Calculated properties

Calculations on the band of the Hf-Cl stretch of Cl bonded to Hf (one mode per cell) at the reacting site after the step B-O-H* + HfCl4 → B-O-HfCl3* + HCl (earlier: BCl3 binds at O-H and loses Cl as HCl, then H2O replaces the grafted group's Cl with OH, releasing HCl (twice)) on α-cristobalite SiO2(101) with 4.9 single silanols per nm² (1.6 nm² cell) with rev-vdW-DF2 (remark: such values missed their lab check in r2SCAN+rVV10; the product may have lower forms; less sure, as it couples to atoms that were held) yield an ω_harm of 317 1/cm.